Computed values

We ran r2SCAN+rVV10 on the reaction SiCl2(g) + Cl* → SiCl3* (insertion in a surface bond) at a surface Si atom on Cl-covered Si(110) (1.25 nm² cell) (remark: not checked against measurements; includes the strain of a crowded layer) and found that its E_ads of the unreacted molecule (negative = bound) is -0.34 eV and its reaction energy from separated reactants to product is -0.96 eV.

We ran RPBE//r2SCAN+rVV10 on the etch step (*O)3SiF + H2O(g) → (*O)2SiF(OH) + *OH (H2O breaking the Si-O back bond) on amorphous SiO2 with 4.1 OH per nm² (at a site where one Si atom starts bonded to F at 1.59, O at 1.60, O at 1.63, O at 1.63 Å, 1.45 nm² cell) (remark: not checked against measurements; one patch of a glass that a learned potential made; one site of one small amorphous model; the reference surface relaxed to a lower form; the surface is metastable, as it has a lower form) and found that its adsorption energy E_ads prior to reaction, with negative values for exothermic adsorption is -0.37 eV, its reaction energy relative to the separated reactants is -0.95 eV and its ΔE_rxn (separated reactants → product, most favourable site found) is -0.89 eV.